Computed values

When a Mo interstitial (Mo(i)) in InAl3As4 (P-43m, No. 215) (chemically ordered alloy) is calculated with HSE06, the nearest-neighbour Mo–Al distance, charge state +2 is 2.60 Å, the nearest-neighbour Mo–Al distance, charge state +1 is 2.57 Å and the nearest-neighbour Mo–Al distance, charge state 0 is 2.55 Å.